polar orthorhombic (Pca21) Hf0.25Zr0.75O2 with Sc on 12.5% of the cation sites and compensating vacancies on 3.12% of the O sites, stress-free, one quasi-random Zr21Hf7Sc4O62 cell, uniform polarization reversal with oxygen crossing the cation planes, through Pbcm by LDA (remark: the same calculation in r2SCAN+rVV10 missed its lab check; real films switch at far lower fields) => intrinsic switching field from the maximum slope of the energy path, forward 18.6 MV/cm, intrinsic switching field from the maximum slope of the energy path, backward 18.8 MV/cm
wurtzite Zn0.67Mg0.33O with zirconium substituted on 2.08% of cation sites and a compensating cation-vacancy concentration of 2.08% of cation sites, 0 GPa, one Zn30Mg16ZrO48 quasirandom supercell, spatially uniform +P to −P switching through P6_3/mmc by r²SCAN (remark: the same calculation in r2SCAN+rVV10 missed its lab check; real films switch at far lower fields) => intrinsic switching field from the maximum slope of the energy path, forward 6.5 MV/cm, intrinsic switching field from the maximum slope of the energy path, backward 8.7 MV/cm
polar orthorhombic (Pca21) HfO2 with Er on 6.25% of the cation sites and compensating vacancies on 1.56% of the O sites, (001) thin film, in-plane biaxial strain +2%, one Hf30Er2O63 quasirandom supercell, homogeneous ferroelectric switching along the Pbcm path in which O²⁻ penetrates the cation planes by LDA (remark: the same calculation in r2SCAN+rVV10 missed its lab check; real films switch at far lower fields) => intrinsic switching field from the maximum slope of the energy path, forward 17.8 MV/cm, intrinsic switching field from the maximum slope of the energy path, backward 17.1 MV/cm
wurtzite GaN with Mg on 16.7% of the cation sites and Zr on 16.7% of the cation sites, (0001) film at -2% biaxial strain, one quasi-random Ga32Mg8Zr8N48 cell, uniform polarization reversal through the layered hexagonal structure by LDA (remark: the same calculation in r2SCAN+rVV10 missed its lab check; real films switch at far lower fields) => intrinsic switching field from the maximum slope of the energy path, forward 35.1 MV/cm, intrinsic switching field from the maximum slope of the energy path, backward 34.9 MV/cm
ZrO2 (polar orthorhombic, No. 29) doped with La and Mo on 6.25% and 3.12% of the cation sites respectively, zero stress, one Zr29La2MoO64 SQS supercell, coherent switching path through the t-phase by r²SCAN (remark: the same calculation in r2SCAN+rVV10 missed its lab check; real films switch at far lower fields) => intrinsic switching field from the maximum slope of the energy path, forward 7.0 MV/cm, intrinsic switching field from the maximum slope of the energy path, backward 7.4 MV/cm
polar orthorhombic (Pca21) HfO2 with Y on 6.25% of the cation sites and Ta on 6.25% of the cation sites, (001) film at +2% biaxial strain, one quasi-random Hf28Y2Ta2O64 cell, uniform polarization reversal with oxygen crossing the cation planes, through Pbcm by r²SCAN+rVV10 (remark: this method missed its lab check; real films switch at far lower fields) => intrinsic switching field from the maximum slope of the energy path, forward 16.6 MV/cm, intrinsic switching field from the maximum slope of the energy path, backward 16.8 MV/cm
polar orthorhombic (Pca21) Hf0.5Zr0.5O2 with Ti on 12.5% of the cation sites, (111) film at +2% biaxial strain, one quasi-random Hf14Zr14Ti4O64 cell, uniform polarization reversal with the polar and spacer layers swapping roles by r²SCAN (remark: the same calculation in r2SCAN+rVV10 missed its lab check; real films switch at far lower fields) => intrinsic switching field from the maximum slope of the energy path, forward 5.3 MV/cm, intrinsic switching field from the maximum slope of the energy path, backward 5.2 MV/cm
Pca2_1 HfO2 with 12.5 cat.% La filling consecutive cation layers one by one along the a axis and compensating V_O on 3.12% of O sites, zero stress, Hf28La4O62 supercell, homogeneous switching with the polar and spacer layers exchanging roles by r²SCAN (remark: the same calculation in r2SCAN+rVV10 missed its lab check; real films switch at far lower fields) => intrinsic switching field from the maximum slope of the energy path, forward 10.1 MV/cm, intrinsic switching field from the maximum slope of the energy path, backward 7.1 MV/cm
polar orthorhombic (Pca21) Hf0.5Zr0.5O2 with Al on 12.5% of the cation sites and Mo on 6.25% of the cation sites, stress-free, one quasi-random Hf13Zr13Al4Mo2O64 cell, uniform polarization reversal with oxygen crossing the cation planes, through Pbcm by PBEsol (remark: the same calculation in r2SCAN+rVV10 missed its lab check; real films switch at far lower fields) => intrinsic switching field from the maximum slope of the energy path, forward 15.3 MV/cm, intrinsic switching field from the maximum slope of the energy path, backward 15.8 MV/cm
wurtzite GaN co-doped with Mg (8.33% of cation sites) and Ti (8.33% of cation sites), uniform switching path through layered-hexagonal, (0001) film, ε_biax = 0%, one quasirandom Ga40Mg4Ti4N48 cell by PBEsol (remark: the same calculation in r2SCAN+rVV10 missed its lab check; real films switch at far lower fields) => intrinsic switching field from the maximum slope of the energy path, forward 34.2 MV/cm, intrinsic switching field from the maximum slope of the energy path, backward 32.6 MV/cm
wurtzite AlN with silicon substituted on 6.25% of cation sites and a compensating cation-vacancy concentration of 2.08% of cation sites, uniform switching path through layered-hexagonal, (0001) film, ε_biax = -1%, one quasirandom Al44Si3N48 cell by PBEsol (remark: the same calculation in r2SCAN+rVV10 missed its lab check; real films switch at far lower fields) => intrinsic switching field from the maximum slope of the energy path, forward 37.8 MV/cm, intrinsic switching field from the maximum slope of the energy path, backward 37.9 MV/cm
polar orthorhombic (Pca21) ZrO2 with Se on 1.56% of the anion sites, stress-free, Zr32O63Se cell, uniform polarization reversal with oxygen crossing the cation planes, through Pbcm by r²SCAN (remark: the same calculation in r2SCAN+rVV10 missed its lab check; real films switch at far lower fields) => intrinsic switching field from the maximum slope of the energy path, forward 12.7 MV/cm, intrinsic switching field from the maximum slope of the energy path, backward 12.6 MV/cm
wurtzite AlN co-doped with Sr (8.33% of cation sites) and Sn (8.33% of cation sites), 0 GPa, one Al40Sr4Sn4N48 quasirandom supercell, spatially uniform +P to −P switching through P6_3/mmc by r²SCAN (remark: the same calculation in r2SCAN+rVV10 missed its lab check; real films switch at far lower fields) => intrinsic switching field from the maximum slope of the energy path, forward 34.4 MV/cm, intrinsic switching field from the maximum slope of the energy path, backward 33.2 MV/cm
polar orthorhombic (Pca21) HfO2 with Sr on 6.25% of the cation sites and compensating vacancies on 3.12% of the O sites, (111) film at 0% biaxial strain, one quasi-random Hf30Sr2O62 cell, uniform polarization reversal with the polar and spacer layers swapping roles by LDA (remark: the same calculation in r2SCAN+rVV10 missed its lab check; real films switch at far lower fields) => intrinsic switching field from the maximum slope of the energy path, forward 7.4 MV/cm, intrinsic switching field from the maximum slope of the energy path, backward 4.2 MV/cm
polar orthorhombic (Pca21) HfO2 with Lu on 6.25% of the cation sites and compensating vacancies on 1.56% of the O sites, (001) thin film, in-plane biaxial strain -2%, one Hf30Lu2O63 quasirandom supercell, homogeneous ferroelectric switching along the Pbcm path in which O²⁻ penetrates the cation planes by LDA (remark: the same calculation in r2SCAN+rVV10 missed its lab check; real films switch at far lower fields) => intrinsic switching field from the maximum slope of the energy path, forward 22.1 MV/cm, intrinsic switching field from the maximum slope of the energy path, backward 21.4 MV/cm
wurtzite GaN co-doped with Sr (25% of cation sites) and Hf (25% of cation sites), 0 GPa, one Ga24Sr12Hf12N48 quasirandom supercell, spatially uniform +P to −P switching through P6_3/mmc by LDA (remark: the same calculation in r2SCAN+rVV10 missed its lab check; real films switch at far lower fields) => intrinsic switching field from the maximum slope of the energy path, forward 26.7 MV/cm, intrinsic switching field from the maximum slope of the energy path, backward 19.6 MV/cm
polar orthorhombic (Pca21) HfO2 with Eu on 12.5% of the cation sites and compensating vacancies on 3.12% of the O sites, stress-free cell, one SQS of composition Hf28Eu4O62, uniform +P to -P reversal, polar ↔ spacer layers by LDA (remark: the same calculation in r2SCAN+rVV10 missed its lab check; real films switch at far lower fields) => intrinsic switching field from the maximum slope of the energy path, forward 8.6 MV/cm, intrinsic switching field from the maximum slope of the energy path, backward 1.9 MV/cm
wurtzite GaN co-doped with Zn (8.33% of cation sites) and Zr (8.33% of cation sites), uniform switching path through layered-hexagonal, (0001) film, ε_biax = -2%, one quasirandom Ga40Zn4Zr4N48 cell by LDA (remark: the same calculation in r2SCAN+rVV10 missed its lab check; real films switch at far lower fields) => intrinsic switching field from the maximum slope of the energy path, forward 45.3 MV/cm, intrinsic switching field from the maximum slope of the energy path, backward 43.6 MV/cm
polar orthorhombic (Pca21) HfO2 with Y on 6.25% of the cation sites and Nb on 6.25% of the cation sites, (001) film at 0% biaxial strain, one quasi-random Hf28Y2Nb2O64 cell, uniform polarization reversal with the polar and spacer layers swapping roles by LDA (remark: the same calculation in r2SCAN+rVV10 missed its lab check; real films switch at far lower fields) => intrinsic switching field from the maximum slope of the energy path, forward 14.7 MV/cm, intrinsic switching field from the maximum slope of the energy path, backward 15.0 MV/cm
wurtzite GaN co-doped with Zn (16.7% of cation sites) and Si (16.7% of cation sites), uniform switching path through layered-hexagonal, (0001) film, ε_biax = -2%, one quasirandom Ga32Zn8Si8N48 cell by LDA (remark: the same calculation in r2SCAN+rVV10 missed its lab check; real films switch at far lower fields) => intrinsic switching field from the maximum slope of the energy path, forward 54.7 MV/cm, intrinsic switching field from the maximum slope of the energy path, backward 56.3 MV/cm
polar orthorhombic (Pca21) HfO2 with S on 6.25% of the anion sites, stress-free, Hf32O60S4 cell, uniform polarization reversal with oxygen crossing the cation planes, through Pbcm by r²SCAN+rVV10 (remark: this method missed its lab check; real films switch at far lower fields) => intrinsic switching field from the maximum slope of the energy path, forward 12.2 MV/cm, intrinsic switching field from the maximum slope of the energy path, backward 12.2 MV/cm
Ce-substituted Pca2₁ HfO2, 12.5% of cation sites, Hf28Ce4O64 SQS (one configuration), (001) film strained biaxially by -2%, collective polarization reversal, o-t-o path by r²SCAN (remark: the same calculation in r2SCAN+rVV10 missed its lab check; real films switch at far lower fields) => intrinsic switching field from the maximum slope of the energy path, forward 14.7 MV/cm, intrinsic switching field from the maximum slope of the energy path, backward 14.0 MV/cm
Ce-substituted Pca2₁ ZrO2, 6.25% of cation sites, (001) thin film, in-plane biaxial strain +3%, one Zr30Ce2O64 quasirandom supercell, homogeneous ferroelectric switching along the Pbcm path in which O²⁻ penetrates the cation planes by r²SCAN+rVV10 (remark: this method missed its lab check; real films switch at far lower fields) => intrinsic switching field from the maximum slope of the energy path, forward 13.1 MV/cm, intrinsic switching field from the maximum slope of the energy path, backward 13.0 MV/cm
ZrO2 (polar orthorhombic, No. 29) doped with Y and V on 9.38% and 9.38% of the cation sites respectively, zero stress, one Zr26Y3V3O64 SQS supercell, coherent switching path through the t-phase by r²SCAN (remark: the same calculation in r2SCAN+rVV10 missed its lab check; the polar phase is strongly distorted; real films switch at far lower fields) => intrinsic switching field from the maximum slope of the energy path, forward 13.1 MV/cm, intrinsic switching field from the maximum slope of the energy path, backward 12.8 MV/cm
Lu-doped wurtzite GaN with Lu on 33.3% of cation sites, uniform switching path through layered-hexagonal, (0001) film, ε_biax = +1%, one quasirandom Ga32Lu16N48 cell by PBEsol (remark: the same calculation in r2SCAN+rVV10 missed its lab check; real films switch at far lower fields) => intrinsic switching field from the maximum slope of the energy path, forward 23.3 MV/cm, intrinsic switching field from the maximum slope of the energy path, backward 23.3 MV/cm
wurtzite AlN co-doped with Be (8.33% of cation sites) and Ge (8.33% of cation sites), 0 GPa, one Al40Be4Ge4N48 quasirandom supercell, spatially uniform +P to −P switching through P6_3/mmc by r²SCAN+rVV10 (remark: this method missed its lab check; real films switch at far lower fields) => intrinsic switching field from the maximum slope of the energy path, forward 30.3 MV/cm, intrinsic switching field from the maximum slope of the energy path, backward 31.0 MV/cm
ZrO2:(La,Cl) in the polar Pca2₁ phase, 6.25% cation-site La and 3.12% anion-site Cl, zero stress, one Zr30La2O62Cl2 SQS supercell, coherent switching, oxygen moving across the cation planes, Pbcm pathway by LDA (remark: the same calculation in r2SCAN+rVV10 missed its lab check; real films switch at far lower fields) => intrinsic switching field from the maximum slope of the energy path, forward 14.0 MV/cm, intrinsic switching field from the maximum slope of the energy path, backward 12.1 MV/cm
HfO2 (polar orthorhombic, No. 29) doped with La and V on 3.12% and 3.12% of the cation sites respectively, stress-free cell, one SQS of composition Hf30LaVO64, uniform +P to -P reversal, polar ↔ spacer layers by r²SCAN+rVV10 (remark: this method missed its lab check; another path to the same state is lower; real films switch at far lower fields) => intrinsic switching field from the maximum slope of the energy path, forward 12.6 MV/cm, intrinsic switching field from the maximum slope of the energy path, backward 14.4 MV/cm
polar orthorhombic (Pca21) ZrO2 with La on 6.25% of the cation sites and compensating vacancies on 1.56% of the O sites, (001) thin film, in-plane biaxial strain -2%, one Zr30La2O63 quasirandom supercell, homogeneous ferroelectric switching along the Pbcm path in which O²⁻ penetrates the cation planes by LDA (remark: the same calculation in r2SCAN+rVV10 missed its lab check; real films switch at far lower fields) => intrinsic switching field from the maximum slope of the energy path, forward 16.5 MV/cm, intrinsic switching field from the maximum slope of the energy path, backward 14.5 MV/cm
wurtzite AlN co-doped with Mg (16.7% of cation sites) and Zr (16.7% of cation sites), uniform switching path through layered-hexagonal, (0001) film, ε_biax = -1%, one quasirandom Al32Mg8Zr8N48 cell by r²SCAN (remark: the same calculation in r2SCAN+rVV10 missed its lab check; real films switch at far lower fields) => intrinsic switching field from the maximum slope of the energy path, forward 28.3 MV/cm, intrinsic switching field from the maximum slope of the energy path, backward 27.7 MV/cm
polar orthorhombic (Pca21) Hf0.25Zr0.75O2 with Ba on 3.12% of the cation sites and compensating vacancies on 1.56% of the O sites, zero stress, one Zr24Hf7BaO63 SQS supercell, coherent switching, oxygen moving across the cation planes, Pbcm pathway by PBEsol (remark: the same calculation in r2SCAN+rVV10 missed its lab check; real films switch at far lower fields) => intrinsic switching field from the maximum slope of the energy path, forward 15.5 MV/cm, intrinsic switching field from the maximum slope of the energy path, backward 16.3 MV/cm
wurtzite GaN co-doped with Zn (16.7% of cation sites) and Zr (16.7% of cation sites), uniform switching path through layered-hexagonal, (0001) film, ε_biax = 0%, one quasirandom Ga32Zn8Zr8N48 cell by r²SCAN (remark: the same calculation in r2SCAN+rVV10 missed its lab check; real films switch at far lower fields) => intrinsic switching field from the maximum slope of the energy path, forward 30.2 MV/cm, intrinsic switching field from the maximum slope of the energy path, backward 30.4 MV/cm